Simulation summary

formula	symmetry	functional	result
Ti₆Mn₃Al₂Tl	No. 65	HSE06 hybrid DFT	formation energy 0.05 eV per atom
CdZn₄S₂Te₃	No. 160	DFT (PBEsol)	volume 25.5 Å³ per atom